First-principles data

Q: What does r2SCAN give for Co2RuGa3 (space group P4/mmm, tetragonal)?
A: The interband ε2 (3 eV) is 11 and the interband ε2 (5 eV) is 7.9.

Q: What does r2SCAN give for YCoC2 (space group Amm2)?
A: The interband ε2 (3 eV) is 11 and the interband ε2 (5 eV) is 6.3.

Q: What does r2SCAN give for Zr4AlC2 (space group Cmcm, orthorhombic)?
A: The interband ε2 (3 eV) is 13 and the interband ε2 (5 eV) is 8.7.

Task: estimate the r2SCAN result for VRuPt2 (space group P4/mmm, tetragonal).
Answer: interband ε2 (3 eV) 24 and interband ε2 (5 eV) 6.9

Q: What does r2SCAN give for Ag6InGa (space group R-3, rhombohedral)?
A: The interband ε2 (3 eV) is 7.3 and the interband ε2 (5 eV) is 3.3.

Task: estimate the r2SCAN result for Pt3Ag7 (space group C2/m, monoclinic).
Answer: interband ε2 (0.5 eV) 66, interband ε2 (0.75 eV) 25, interband ε2 (1 eV) 19, interband ε2 (1.25 eV) 21, interband ε2 (1.5 eV) 21 and interband ε2 (2 eV) 14

Task: estimate the r2SCAN result for VAgAl2 (space group P4/mmm, tetragonal).
Answer: interband ε2 (0.5 eV) 60, interband ε2 (0.75 eV) 44, interband ε2 (1 eV) 36, interband ε2 (1.25 eV) 27, interband ε2 (1.5 eV) 24 and interband ε2 (2 eV) 21

Q: What does r2SCAN give for Y4Pd15Sb (space group P4/mmm, tetragonal)?
A: The interband ε2 (0.5 eV) is 44, the interband ε2 (0.75 eV) is 27, the interband ε2 (1 eV) is 20, the interband ε2 (1.25 eV) is 17, the interband ε2 (1.5 eV) is 17 and the interband ε2 (2 eV) is 18.

Task: estimate the r2SCAN result for NiAu (space group P4/nmm, tetragonal).
Answer: interband ε2 (0.5 eV) 107, interband ε2 (0.75 eV) 74, interband ε2 (1 eV) 49, interband ε2 (1.25 eV) 38, interband ε2 (1.5 eV) 26 and interband ε2 (2 eV) 14

Task: estimate the r2SCAN result for Ba3Mg4Ge4 (space group Immm, orthorhombic).
Answer: interband ε2 (3 eV) 20 and interband ε2 (5 eV) 6.0

Q: What does r2SCAN give for Sc3Hf2TiN6 (space group C2/m, monoclinic)?
A: The interband ε2 (3 eV) is 2.5 and the interband ε2 (5 eV) is 5.7.

Task: estimate the r2SCAN result for SrLa2Ag3 (space group P4/mmm, tetragonal).
Answer: interband ε2 (3 eV) 7.2 and interband ε2 (5 eV) 5.6

Task: estimate the r2SCAN result for MgHfAs2 (space group R-3m, rhombohedral).
Answer: interband ε2 (0.5 eV) 1.4, interband ε2 (0.75 eV) 0.44, interband ε2 (1 eV) 0.62, interband ε2 (1.25 eV) 6.2, interband ε2 (1.5 eV) 21 and interband ε2 (2 eV) 17

Q: What does r2SCAN give for Mg2Rh5GaSi2 (space group P4/mbm, tetragonal)?
A: The interband ε2 (3 eV) is 11 and the interband ε2 (5 eV) is 7.3.

Task: estimate the r2SCAN result for Ba4Au2In (space group Cmmm, orthorhombic).
Answer: interband ε2 (0.5 eV) 35, interband ε2 (0.75 eV) 29, interband ε2 (1 eV) 25, interband ε2 (1.25 eV) 21, interband ε2 (1.5 eV) 15 and interband ε2 (2 eV) 6.2

Q: What does r2SCAN give for MoAlB4 (space group Immm, orthorhombic)?
A: The interband ε2 (3 eV) is 11 and the interband ε2 (5 eV) is 12.

Task: estimate the r2SCAN result for Zr2Ni4ZnAl (space group P-3m1).
Answer: interband ε2 (0.5 eV) 63, interband ε2 (0.75 eV) 39, interband ε2 (1 eV) 23, interband ε2 (1.25 eV) 20, interband ε2 (1.5 eV) 20 and interband ε2 (2 eV) 14

Q: What does r2SCAN give for ScTiCuGa (space group F-43m, cubic)?
A: The interband ε2 (0.5 eV) is 80, the interband ε2 (0.75 eV) is 38, the interband ε2 (1 eV) is 30, the interband ε2 (1.25 eV) is 28, the interband ε2 (1.5 eV) is 26 and the interband ε2 (2 eV) is 12.

Task: estimate the r2SCAN result for VMnFe4Si2 (space group R-3m).
Answer: interband ε2 (0.5 eV) 23, interband ε2 (0.75 eV) 15, interband ε2 (1 eV) 15, interband ε2 (1.25 eV) 20, interband ε2 (1.5 eV) 27 and interband ε2 (2 eV) 31

Q: What does r2SCAN give for L12 CrPd3 (space group Pm-3m)?
A: The interband ε2 (3 eV) is 10 and the interband ε2 (5 eV) is 7.6.

Q: What does r2SCAN give for TaNi6Zn (space group P-6m2)?
A: The interband ε2 (3 eV) is 19 and the interband ε2 (5 eV) is 8.4.

Q: What does r2SCAN give for Sc3IrPd2Al3 (space group P-62m, hexagonal)?
A: The interband ε2 (3 eV) is 12 and the interband ε2 (5 eV) is 8.1.

Task: estimate the r2SCAN result for Zn2Ga5Sn (space group Immm).
Answer: interband ε2 (3 eV) 7.9 and interband ε2 (5 eV) 1.8

Task: estimate the r2SCAN result for ScMg5Pd6 (space group P2/m, monoclinic).
Answer: interband ε2 (0.5 eV) 86, interband ε2 (0.75 eV) 34, interband ε2 (1 eV) 18, interband ε2 (1.25 eV) 12, interband ε2 (1.5 eV) 11 and interband ε2 (2 eV) 10

Q: What does r2SCAN give for YRh2Ga (space group P4/mmm, tetragonal)?
A: The interband ε2 (0.5 eV) is 11, the interband ε2 (0.75 eV) is 20, the interband ε2 (1 eV) is 38, the interband ε2 (1.25 eV) is 51, the interband ε2 (1.5 eV) is 30 and the interband ε2 (2 eV) is 21.

Task: estimate the r2SCAN result for NbNi4Rh (space group F-43m, cubic).
Answer: interband ε2 (3 eV) 22 and interband ε2 (5 eV) 7.0

Task: estimate the r2SCAN result for Y2MgPt4Al3 (space group P-4m2, tetragonal).
Answer: interband ε2 (0.5 eV) 92, interband ε2 (0.75 eV) 52, interband ε2 (1 eV) 36, interband ε2 (1.25 eV) 23, interband ε2 (1.5 eV) 18 and interband ε2 (2 eV) 12

Q: What does r2SCAN give for HfVCAs (space group P63mc, hexagonal)?
A: The interband ε2 (0.5 eV) is 57, the interband ε2 (0.75 eV) is 45, the interband ε2 (1 eV) is 40, the interband ε2 (1.25 eV) is 35, the interband ε2 (1.5 eV) is 28 and the interband ε2 (2 eV) is 17.

Q: What does r2SCAN give for La2MgRh3Ga4 (space group P-4m2, tetragonal)?
A: The interband ε2 (3 eV) is 9.2 and the interband ε2 (5 eV) is 6.4.

Task: estimate the r2SCAN result for Sc4SiN3 (space group P63/mmc, hexagonal).
Answer: interband ε2 (0.5 eV) 27, interband ε2 (0.75 eV) 26, interband ε2 (1 eV) 25, interband ε2 (1.25 eV) 26, interband ε2 (1.5 eV) 15 and interband ε2 (2 eV) 7.8

Task: estimate the r2SCAN result for ScRuSn2 (space group I4/mmm).
Answer: interband ε2 (0.5 eV) 79, interband ε2 (0.75 eV) 55, interband ε2 (1 eV) 39, interband ε2 (1.25 eV) 33, interband ε2 (1.5 eV) 31 and interband ε2 (2 eV) 23

Task: estimate the r2SCAN result for La2AuSn (space group Amm2, orthorhombic).
Answer: interband ε2 (3 eV) 9.1 and interband ε2 (5 eV) 10